Simulation summary

Zr2GaSi3 (Amm2), (015) surface by r2SCAN → specific surface energy 1.48 J m⁻²